DFT results

## Hf_Mg-doped MgZnO$_2$ (Pmc2_1, 3.12% of Mg sites, 6.6×10^20 cm^-3), ordered alloy, periodic array of neutral dopants, at the undoped r2SCAN lattice, no spin-orbit coupling
TASK on r2SCAN geometries results
remark: the same calculation in HSE06 missed its lab check
optical effective mass along a (undoped host with as many electrons in rigid bands): 0.502 m_e
optical effective mass along b (undoped host with as many electrons in rigid bands): 0.531 m_e
optical effective mass along c (undoped host with as many electrons in rigid bands): 0.513 m_e

## MgZnO2 (Pmc21) with Si on 6.25% of the Zn sites (1.3×10²¹ cm⁻³), ordered alloy, periodic array of neutral dopants, at the undoped r2SCAN lattice, no spin-orbit coupling
LAK on r2SCAN geometries results
remark: the same calculation in HSE06 missed its lab check
optical effective mass along a (undoped host with as many electrons in rigid bands): 0.587 m_e
optical effective mass along b (undoped host with as many electrons in rigid bands): 0.606 m_e
optical effective mass along c (undoped host with as many electrons in rigid bands): 0.596 m_e